Simulation summary

HfPt7 [Fm-3m]; WC; mean density of states in a window of roughly ±0.2 eV centred on EF: 1.031 states/eV per atom
TaAg5Zn4 [P4/mmm]; PBEsol; mean density of states in a window of roughly ±0.2 eV centred on EF: 0.374 states/eV per atom; G_Hill: 40.95 GPa; Hill-averaged Young's modulus: 110.8 GPa; elastic stiffness c11: 187.7 GPa; elastic stiffness c12: 87.65 GPa; elastic stiffness c13: 111.4 GPa